Calculated properties

Crystal  Space group  System  Functional  Remark  Result
Li2CaAg2P2  R-3m, #166  (10-11)-oriented surface, 10.9 Å slab  MS-B86bl  -  electron affinity (EA) 2.9 eV
chalcopyrite AgAlS2  -  iron on the aluminum site, x_Fe = 10%  r2SCAN+rVV10  -  total magnetic moment per cell 5 μ_B; largest on-site spin moment 3.673 μ_B
V2Pt3  I4/mmm  (110) surface, 3.8 Å film  DFT-HSE06  -  E_vac − EF 4.9 eV
BaPtBi3  Pmn21, #31  (010)-oriented surface, 13.1 Å slab  DFT-r2SCAN  -  E_surf 0.3 J/m²
2H-NbS2  P63/mmc  Ni substituting for Nb, 1 in 8  HISS+SOC  doubtful: the cells may differ in a second way, such as a distortion that only some of them made, so their differences needn't come from the stated change  DOS within ~0.4 eV of EF 0.312 states/eV per atom
NbWAl10  P312, #149  silicon on the aluminum site (site 2 of 5), 1 in every 40 substituted  DFT-r2SCAN  -  unit-cell edge length a 4.897 angstrom; c 8.917 angstrom; mean dopant-site bond length (CN = 12) 2.776 angstrom; ΔV/V (per-atom volumes) -0.413 %
scheelite-type YVO4  -  cerium on the yttrium site, x_Ce = 12.5%  vdW-DF2  -  total magnetic moment per cell 1.003 μ_B; largest on-site spin moment 0.775 μ_B
SrRh2SiAs  I4mm, #107  (100)-oriented surface, 8.2 Å slab  r2SCAN+D3(BJ)  -  DOS within ~0.2 eV of EF 0.538 states/eV per atom
CsGaS3  P21/c  Sn substituting for Ga, 1 in 8  DFT-PBEsol  -  total magnetic moment per cell 1 μ_B; largest on-site spin moment 0.173 μ_B
Nb2CN  Cmc21, #36  -  DFT (LDA)  doubtful: it includes the strain energy of another functional's geometry  ΔHf -0.9 eV atom⁻¹
BaGa  I4/mmm  -  DFT-PBEsol  -  ΔHf -0.4 eV atom⁻¹
TiHf5C5N  P2/m, #10  neutral carbon self-interstitial, periodic cell with 24 atoms  DFT-HSE06  -  DOS within ~0.4 eV of EF 0.136 states/eV per atom
wolframite-type ScTaO4  -  -  DFT-PBEsol  -  unit-cell edge length a 4.797 angstrom; length of lattice vector b 5.670 angstrom; c 5.094 angstrom
CaMg2Cu4  -  film with its surfaces parallel to the (100) planes, ~8 Å thick, indexed on the ordered crystal's axes, outermost Cu replaced by Au  DFT-r2SCAN  doubtful  DOS within ~0.2 eV of EF 0.316 states/eV per atom
WMo2S3Te3  Cm  -  PET-OMat-S+D3(BJ) (machine-learned potential)  -  B0 70 GPa
CrCo2GaC  P4/mmm  neutral Ga vacancy, 30-atom cell  DFT-PBEsol  -  mean outward displacement of first-shell atoms from the defect site -0.026 angstrom; maximum host-atom displacement Δr_max 0.479 angstrom
B1 SrO  -  tungsten on the strontium site, 1 in every 16 substituted  DFT-r2SCAN  -  unit-cell edge length a 5.106 angstrom; mean dopant-site bond length (CN = 6) 2.290 angstrom; ΔV/V (per-atom volumes) -3.666 %
Ti4C2SbP  P-6m2, #187  -  DFT-PBEsol  -  DOS within ~0.4 eV of EF 0.490 states/eV per atom
FeSeS  P21/c, #14  neutral iron monovacancy, 24-atom supercell, referenced to the pure elements  DFT-r2SCAN  -  E_f 2.4 eV
Lu3NiGa2InGe2  Amm2  -  DFT-r2SCAN  -  mass density 9.520 g/cm3; mean nearest-neighbour (NN) spacing 2.681 angstrom; unit-cell edge length a 4.096 angstrom; length of lattice vector b 12.16 angstrom; c 6.885 angstrom; mean separation ⟨d⟩ between germanium and its 12 closest neighbors 2.965 angstrom
WTa2Ru5  Fmm2, #42  -  DFT-r2SCAN  -  atomic volume 15 Å^3/atom
Ti3Mo2Pt  P4/mmm  (110) surface, 8.9 Å film  PET-OMat-S (machine-learned potential)  -  E_surf 2.0 J/m²
Mg2AsP7  P1  -  DFT-HSE06  -  atomic volume 20 Å^3/atom
Au6Cu5In  -  film with its surfaces parallel to the (001) planes, ~13 Å thick ({110} of the parent cubic lattice)  DFT-HSE06  -  E_vac − EF 4.9 eV
AuAsO4  I-4, #82  (100)-oriented surface, 15.1 Å slab  PBEsol+D3(BJ)  doubtful: it includes the strain energy of another functional's geometry  E_surf 0.5 J/m²
DyY2PdIn5  Amm2, #38  -  PBEsol+DMFT  -  maximum long-time d-shell magnetic moment in the paramagnetic phase 0.000 μ_B; largest instantaneous d-shell moment m_inst 0.740 μ_B; quasiparticle mass renormalisation 1.001
ordered In0.8Ga0.2P  I-4, #82  -  DFT-HSE06  -  unit-cell edge length a 9.185 angstrom; c 5.815 angstrom; mass density 4.629 g/cm3; mean nearest-neighbour (NN) spacing 2.464 angstrom; minimum nearest-neighbour distance 2.385 angstrom
CdHg2S3  Cm, #8  neutral mercury on the sulfur site (next to 1 Cd and 3 Hg), 30-atom supercell, referenced to the pure elements  DFT-r2SCAN  doubtful: it includes the strain energy of another functional's geometry  E_f 2.9 eV
ZrB2  P-3m1  Sc substituting for Zr, 1 in 18  DFT-r2SCAN  -  unit-cell edge length a 3.166 angstrom; c 3.548 angstrom; mean dopant-site bond length (CN = 12) 2.535 angstrom; ΔV/V (per-atom volumes) -0.163 %
TiTaNi2Al2Si2  Pmm2, #25  -  HSE12  -  theoretical band-gap energy 0.0 eV
rhombohedral MoB2  -  nitrogen on the boron site (site 2 of 2), 1 in every 16 substituted  DFT-r2SCAN  -  DOS within ~0.4 eV of EF 0.336 states/eV per atom
Fe6B2Ge  Immm, #71  aluminum on the boron site (next to 1 B and 8 Fe), 1 in every 8 substituted  PBEsol+DMFT  -  maximum long-time d-shell magnetic moment in the paramagnetic phase 1.550 μ_B; largest instantaneous d-shell moment m_inst 2.200 μ_B